Simulation summary

crystal; theory; result
Pt₃Ge(101) deposited on Rh(111); r2SCAN+rVV10; "work of separation 4.02 J/m²; shortest distance across 2.55 Å; contact potential 0.15 eV"
Fm-3m Co2MnGe(111) on P63/mmc Tc(0001); r2SCAN+rVV10; "work of separation 4.70 J/m²; shortest distance across 2.34 Å; contact potential -0.51 eV"
cubic GeTe(110) deposited on Y₂Ti₂O₇(110); r2SCAN+rVV10; "work of separation 0.46 J/m²; shortest distance across 1.84 Å; interface dipole 1.37 eV"
Pb(001)/Ni₂Si(210) interface; r2SCAN+rVV10; "work of separation 1.60 J/m²; work of adhesion (at most twice the metal's surface energy) 0.93 J/m²; contact angle 0 degrees; spacing 2.15 Å"